Computed values

a-InGaZnO (In:Ga:Zn = 2:1:2), In atom (bonded to 4 O; to 5 O without the defect; 3.54 Å from the defect) at an O vacancy holding two H (charge +2; as one H on metal and a hydroxyl; the missing O was bonded to 1 In, 1 Ga and 1 Zn; nearest metals Ga at 1.7 Å, In at 2.3 Å, Zn at 2.4 Å, In at 3.3 Å and Zn at 3.4 Å) by DFT (r2SCAN) (remark: not checked against measurements; a learned potential made the glass; without the cell's charged background, about 0.2 eV higher per unit of positive charge; with the core hole its sign may differ) → initial-state chemical shift of the In 1s binding energy from its mean in the defect-free film 0.92 eV, initial-state In 1s core-level binding energy shift relative to the same atom in the defect-free structure 0.49 eV
amorphous In-Ga-Zn oxide (In:Ga:Zn = 10:1:1), In atom (bonded to 6 O; 3.84 Å from the defect) at an O vacancy with one H 2.7 Å away (charge -1; as H on metal; the missing O was bonded to 3 In; the metals nearest to the vacant site are Ga at 1.6 Å, In at 2.1 Å, In at 2.1 Å, In at 2.2 Å and In at 3.9 Å) by DFT (r2SCAN) (remark: not checked against measurements; a learned potential made the glass; it may ionize in a larger cell; metals trap two of the electrons, and in HSE06 such forms are almost never as stable as charge +1; without the cell's charged background, about 0.2 eV higher per unit of positive charge; with the core hole its sign may differ) → initial-state chemical shift of the In 1s binding energy from its mean in the defect-free film -0.04 eV, initial-state In 1s core-level binding energy shift relative to the same atom in the defect-free structure -0.06 eV